{"compound": "a-SiO2 with 4.1 OH/nm²", "system": "reaction O-SiPh(OMe)2* + H2O → O-SiPh(OH)(OMe)* + MeOH (co-reactant's ligand exchange; following O-H* + SiPh(OMe)3 → O-SiPh(OMe)2* + MeOH; the grafted Si is bonded to one O of the surface), surface cell area 1.45 nm²", "method": "r2SCAN+rVV10", "remark": "one patch of a glass that a learned potential made", "zero-point vibrational contribution to the activation energy out of the adsorbed precursor state [eV]": -0.09, "ZPE correction to the transition state energy, referenced to the separated reactants [eV]": 0.03, "zero-point vibrational energy (ZPVE) correction to the adsorption energy of the reactant before it reacts [eV]": 0.12, "zero-point vibrational energy (ZPVE) correction to the reaction energy between separated reactants and separated products [eV]": 0.05}
{"compound": "H-covered Si0.75Ge0.25(001)-2×1, strained to the lattice of Si (−1.0%)", "system": "reaction H* + H* → H2(g) (recombinative desorption) at neighbouring atoms of two dimers in one row (Si-H and Ge-H), 2.36 nm² cell", "method": "r2SCAN+rVV10", "remark": "one random arrangement of the alloy", "change in activation barrier due to zero-point energy [eV]": -0.09, "difference in zero-point energy between the separated products and the reactant state (products minus reactant) [eV]": -0.15}
{"compound": "Ru(0001) with a terrace O density of 1.0 per nm²", "system": "etch step *RuO2 + *O → RuO3(g) (the Ru is an adatom, and takes O from the terrace), surface unit cell of 1.01 nm²", "method": "r2SCAN+rVV10", "change in zero-point energy from initial state to transition state [eV]": -0.03, "ZPE correction to the reaction energy toward the non-interacting products [eV]": -0.05}
{"compound": "clean InP(110) slab", "system": "reaction AsH3(g) → AsH2* + H* (dissociative adsorption; AsH2 goes to the In atom and H to the P atom) at two bonded surface atoms (bare In and bare P), 1.47 nm² surface cell", "method": "r2SCAN+rVV10", "ZPVE correction to ΔE‡ referenced to the adsorbed reactants [eV]": -0.10, "ZPE correction to the TS energy (relative to separated reactants) [eV]": -0.05, "ΔZPE of adsorption prior to reaction [eV]": 0.05, "zero-point correction to the reaction energy (from the separated reactants to the product) [eV]": 0.04}
{"compound": "otherwise H-passivated 4H-SiC(000-1) surface with bilayer-high steps", "system": "reaction SiCl2(g) + CH3* → CH2(SiHCl2)* (insertion in a surface bond) at a surface Si atom at a step's edge, neighbouring Si atom carrying H, lateral cell area 2.62 nm²", "method": "r2SCAN+rVV10", "zero-point vibrational contribution to the activation energy out of the adsorbed precursor state [eV]": -0.11, "ZPE correction to the transition state energy, referenced to the separated reactants [eV]": -0.08, "zero-point vibrational energy (ZPVE) correction to the adsorption energy of the reactant before it reacts [eV]": 0.03, "ΔZPE of reaction (separated reactants → product) [eV]": 0.01}
{"compound": "hydroxylated monoclinic HfO2(-111) with 2.3 terminal and 2.3 bridging OH/nm²", "system": "reaction (O)2Hf(NMe2)2* + H2O → (O)2Hf(NMe2)(OH)* + HNMe2 (co-reactant's ligand exchange; following O-H* + Hf(NMe2)4 → O-Hf(NMe2)3* + HNMe2 and then O-H* + O-Hf(NMe2)3* → (O)2Hf(NMe2)2* + HNMe2; the grafted Hf is bonded to four O of the surface), surface cell area 1.31 nm²", "method": "r2SCAN+rVV10", "zero-point vibrational contribution to the activation energy out of the adsorbed precursor state [eV]": -0.09, "ZPE correction to the transition state energy, referenced to the separated reactants [eV]": 0.02, "zero-point vibrational energy (ZPVE) correction to the adsorption energy of the reactant before it reacts [eV]": 0.11, "zero-point vibrational energy (ZPVE) correction to the reaction energy between separated reactants and separated products [eV]": 0.05}
{"compound": "Nb(110) with a terrace Cl density of 3.3 per nm²", "system": "etch step *NbCl2 + *Cl → NbCl3(g) (the Nb is an adatom, and takes Cl from the terrace), surface unit cell of 1.23 nm²", "method": "r2SCAN+rVV10", "change in zero-point energy from initial state to transition state [eV]": -0.02}
{"compound": "H-covered Si(110)", "system": "reaction Ge2H6(g) + H* → GeH3* + GeH4(g) (exchange with a surface group; the molecule's Ge atom gives one of its own H atoms to the leaving group, and takes the surface's) at a surface Si atom, 1.25 nm² cell", "method": "r2SCAN+rVV10", "zero-point vibrational contribution to the activation energy out of the adsorbed precursor state [eV]": -0.08, "ZPE correction to the transition state energy, referenced to the separated reactants [eV]": -0.07, "zero-point vibrational energy (ZPVE) correction to the adsorption energy of the reactant before it reacts [eV]": 0.02, "zero-point vibrational energy (ZPVE) correction to the reaction energy between separated reactants and separated products [eV]": -0.02}
{"compound": "Mo(110) clean surface", "system": "reaction SiCl4 → SiCl3* + Cl* (dissociative adsorption), surface cell area 1.12 nm²", "method": "r2SCAN+rVV10", "zero-point vibrational contribution to the activation energy out of the adsorbed precursor state [eV]": -0.01, "ZPE correction to the transition state energy, referenced to the separated reactants [eV]": -0.01, "zero-point vibrational energy (ZPVE) correction to the adsorption energy of the reactant before it reacts [eV]": 0.01}
{"compound": "amorphous InGaZnO4 with 6.9 OH per nm²", "system": "reaction O-H* + SiMe3(NMe2) → O-SiMe3* + HNMe2 (first ligand exchange), 1.16 nm² cell", "method": "r2SCAN+rVV10", "remark": "one patch of a glass that a learned potential made", "zero-point vibrational contribution to the activation energy out of the adsorbed precursor state [eV]": 0.03, "ZPE correction to the transition state energy, referenced to the separated reactants [eV]": 0.03, "zero-point vibrational energy (ZPVE) correction to the adsorption energy of the reactant before it reacts [eV]": 0.00, "zero-point vibrational energy (ZPVE) correction to the reaction energy between separated reactants and separated products [eV]": 0.05}
{"compound": "MgO(100) (clean surface)", "system": "etch step PF3(g) → F (on 2 Mg) + PF2 (on 2 Mg and 1 O) (PF3 breaking its P-F bond), 1.41 nm² supercell", "method": "r2SCAN+rVV10", "remark": "the path starts from an adduct; the saddle covers only a later part of the step; the saddle may be that of another motion", "zero-point correction to the activation barrier (from the start of the path) [eV]": -0.01}
{"compound": "adsorbate-free Si-terminated Ge(001) surface with 2×1 periodicity", "system": "reaction Ge2H6(g) → GeH3* + GeH3* (dissociative adsorption; the two halves go to facing atoms of two dimer rows) at whichever two nearby dimer atoms give the lowest path (bare Si and bare Si), surface cell area 2.56 nm²", "method": "r2SCAN+rVV10", "zero-point vibrational contribution to the activation energy out of the adsorbed precursor state [eV]": -0.01, "ZPE correction to the transition state energy, referenced to the separated reactants [eV]": 0.00, "zero-point vibrational energy (ZPVE) correction to the adsorption energy of the reactant before it reacts [eV]": 0.01}
{"compound": "β-Si3N4(0001) with 6.0 surface NH2 and 6.0 surface NH species per square nanometre", "system": "reaction N-MoF5* + NH3 → N-MoF4(NH2)* + HF (co-reactant's ligand exchange; following N-H* + MoF6 → N-MoF5* + HF; the grafted Mo is bonded to one N of the surface; one surface proton has also moved), surface cell area 1.50 nm²", "method": "r2SCAN+rVV10", "remark": "the saddle may be that of another motion", "zero-point vibrational contribution to the activation energy out of the adsorbed precursor state [eV]": 0.03, "ZPE correction to the transition state energy, referenced to the separated reactants [eV]": 0.11}
{"compound": "alpha-AlF3 (01-12) slab with one surplus AlF3 formula unit on the surface", "system": "ligand transfer F* + NbCl5 → Cl* + NbFCl4, which hands Cl to the added Al atom (originally bonded to 5 F), surface unit cell of 1.92 nm²", "method": "r2SCAN+rVV10", "ZPE correction to Ea (from the adsorbed state) [eV]": -0.02, "ZPE correction to the transition-state energy (vs. separated reactants) [eV]": 0.00, "ΔZPE_ads (before reaction) [eV]": 0.03, "zero-point vibrational energy correction to the overall reaction energy, separated reactants to separated products [eV]": -0.01}
{"compound": "fluorinated w-ZnO(10-10) (11.9 F/nm²)", "system": "ligand transfer F* + CCl4 → Cl* + CFCl3, which hands Cl to a top Zn atom (originally bonded to 4 F and 1 O), surface unit cell of 1.34 nm²", "method": "r2SCAN+rVV10", "remark": "the surface is metastable, as it has a lower form", "ZPE correction to Ea (from the adsorbed state) [eV]": -0.01, "ZPE correction to the transition-state energy (vs. separated reactants) [eV]": 0.00, "ΔZPE_ads (before reaction) [eV]": 0.02}
{"compound": "Ir(111) with a terrace F density of 1.0 per nm²", "system": "etch step *IrF2 + *F → IrF3(g) (the Ir is an adatom, and takes F from the terrace), surface unit cell of 1.02 nm²", "method": "r2SCAN+rVV10", "remark": "the saddle may be that of another motion", "change in zero-point energy from initial state to transition state [eV]": -0.01}
{"compound": "GaAs(110), with one OH on each top Ga and one H on each top As", "system": "etch step *Ga + *OH + HI(g) → *Ga-I + H2O(g) (HI turning OH into H2O), surface unit cell of 1.35 nm²", "method": "r2SCAN+rVV10", "remark": "the saddle covers only a later part of the step; the surface is metastable, as it has a lower form", "ZPE correction to the activation energy (from the start of the reaction path) [eV]": 0.01, "ZPE correction to the transition-state energy (vs. separated reactants) [eV]": 0.17}
{"compound": "otherwise hydrogen-covered germanium (001)-(2×1) surface", "system": "reaction GeH4(g) → GeH3* + H* (dissociative adsorption; GeH3 goes to the Ge atom and H to the Sn atom) at the two atoms of one dimer (bare Ge and bare Sn), surface cell area 2.56 nm²", "method": "r2SCAN+rVV10", "zero-point vibrational contribution to the activation energy out of the adsorbed precursor state [eV]": -0.14, "ZPE correction to the transition state energy, referenced to the separated reactants [eV]": -0.11, "zero-point vibrational energy (ZPVE) correction to the adsorption energy of the reactant before it reacts [eV]": 0.03}
{"compound": "GaN(0001), with three F for every four top Ga atoms", "system": "etch step *GaF2 + *N + HF(g) + HF(g) → *GaF2-F + *N-H + HF(g) (HF splitting its H-F bond over GaF2 and N, with a second HF as the proton's relay), surface unit cell of 1.05 nm²", "method": "r2SCAN+rVV10", "remark": "the polar slab has an unscreened field; the saddle covers only a later part of the step", "ZPE correction to Ea (from the adsorbed state) [eV]": -0.05, "ZPE correction to the transition-state energy (vs. separated reactants) [eV]": 0.05}
{"compound": "Pt(111) with a terrace Cl density of 0.9 per nm²", "system": "etch step *PtCl2 + *Cl → PtCl3(g) (the Pt is an adatom, and takes Cl from the terrace), surface unit cell of 1.07 nm²", "method": "r2SCAN+rVV10", "remark": "its electronic state is in doubt", "change in zero-point energy from initial state to transition state [eV]": -0.01}
{"compound": "H-terminated GaN(0001) apart from the reaction site", "system": "reaction NH2* + H* → NH3(g) (recombinative desorption) at two neighbouring top atoms (Al-NH2 and Ga-H), 3/4 ML H, 1.05 nm² supercell", "method": "r2SCAN+rVV10", "change in activation barrier due to zero-point energy [eV]": -0.04, "difference in zero-point energy between the separated products and the reactant state (products minus reactant) [eV]": 0.01}
{"compound": "mixed OH- and H-terminated Ge(100)-(2×1), one of each on every dimer, OH all on one side of the dimer row", "system": "reaction O-H* + BCl3 → O-BCl2* + HCl (first ligand exchange), surface cell area 1.28 nm²", "method": "r2SCAN+rVV10", "zero-point vibrational contribution to the activation energy out of the adsorbed precursor state [eV]": -0.02, "ZPE correction to the transition state energy, referenced to the separated reactants [eV]": 0.02, "zero-point vibrational energy (ZPVE) correction to the adsorption energy of the reactant before it reacts [eV]": 0.05, "zero-point vibrational energy (ZPVE) correction to the reaction energy between separated reactants and separated products [eV]": -0.09}
{"compound": "hydroxylated α-Al2O3(0001) with 15.3 bridging OH/nm²", "system": "reaction O-H* + Ti(OiPr)4 → O-Ti(OiPr)3* + iPrOH (first ligand exchange), surface cell area 1.37 nm²", "method": "r2SCAN+rVV10", "zero-point vibrational contribution to the activation energy out of the adsorbed precursor state [eV]": -0.12, "ZPE correction to the transition state energy, referenced to the separated reactants [eV]": -0.13, "zero-point vibrational energy (ZPVE) correction to the adsorption energy of the reactant before it reacts [eV]": -0.01, "zero-point vibrational energy (ZPVE) correction to the reaction energy between separated reactants and separated products [eV]": -0.01}
{"compound": "otherwise clean AlN(11-20)", "system": "reaction NH2* → NH* + H* (decomposition of an adsorbed fragment; the group's H moves to a surface N atom that is three or more bonds from its site, and its N atom bonds to a surface Al atom that is two bonds from its site) at two bonded surface atoms (Al-NH2 and N-H), 1.07 nm² cell", "method": "r2SCAN+rVV10", "zero-point correction to the activation barrier [eV]": -0.12, "zero-point correction to the reaction energy [eV]": 0.00}